Calculated properties

## K2PdSe2 (space group Cmc21)
DFT (PBEsol) results
onset of the high-absorption region (α ≥ 10/μm): 1.745 eV
refractive index at 589 nm: 3.414
refractive index at 193 nm: 1.671
extinction coefficient at 193 nm: 1.154

## CsLuCl₂Br₂ (space group R3m, #160), pressurized to 1 GPa
r2SCAN+rVV10 results
remark: doubtful
effective mass of electrons: 1.64 m0